Computed values

Compound; Symmetry; Case; Theory; q_Bader(Hf) averaged over 2 atoms 3.4 Å from the defect center [e]; q_Bader(Hf) averaged over 4 atoms 3.5 Å from the defect center [e]; Bader partial charge q on one oxygen atom lying 3.6 Å from the defect center [e]; Bader partial charge q on one oxygen atom lying 4.6 Å from the defect center [e]
monoclinic HfO2; P21/c; Sr on Hf's site, charge -2; r²SCAN; 2.63; 2.64; -1.29; -1.35